Calculations on RbCu3O4 in P4/mmm with r²SCAN+rVV10 yield a K0 of 60 GPa. With DFT-PBE, we obtain for TiBeC in P4/nmm a K0 of 221 GPa. With DFT-r2SCAN, we obtain for anti-K2NiF4-type Ca4Bi2O a K0 of 49 GPa. With r²SCAN+rVV10, we obtain for MnBe2P2 in P-3m1 a K0 of 96 GPa. With DFT-PBE, we obtain for GdScN2 in R-3m a K0 of 167 GPa. With DFT-r2SCAN, we obtain for Ta2VO4 in Pnnm a K0 of 191 GPa. With DFT-PBE, we obtain for LaIr3B2 in P6/mmm a K0 of 233 GPa. Calculations on Mo2CrB2 in P4/mbm with DFT-r2SCAN yield a K0 of 290 GPa.